Calculated properties

[DFT-HSE06] ZnGaInO4 (space group P2/m, No. 10), gallium-site manganese (Mn_{Ga}), Ga and Zn ordered in rows, charge +2, spin 1, about Cs symmetry, nucleus: Mn with 5 O at 1.67 to 2.09 Å, part of the defect and with the most spin (remark: not checked against measurements): manganese-55 quadrupolar coupling constant = -53.2 MHz, EFG asymmetry parameter η = 0.29